formula, case, functional, remark, log10 of the relative uptake rate on Mo(110) versus GaN at 150 °C, log10 of the relative uptake rate on Mo(110) versus GaN at 250 °C, log10 of the relative uptake rate on Mo(110) versus GaN at 350 °C
"uncovered Mo(110) compared with an OH/H2O (3:1)-terminated GaN(0001) surface, one group per top Ga atom", "initial uptake of Mo(CO)6 with no inhibitor, p_precursor = 10 Pa", transition-state theory on r2SCAN+rVV10 (no better than guessing on published processes), "this method missed its lab check on sticking probabilities; first steps on ideal surfaces, not a film's selectivity; the slab has a lower form; this approach missed its lab check on selectivity; uptake on Mo(110) may be too high", 16.0, 13.7, 12.1